Simulation summary

Co-Cu compound Co3Cu (space group P-6m2, #187)
functional: MS-B86bl
remark: doubtful: it includes the strain energy of another functional's geometry
formation enthalpy: 0.06 eV per atom

Sn3Te2S4, two-dimensional (2D) nanosheet
functional: DFT-PBEsol
formation enthalpy: -0.28 eV per atom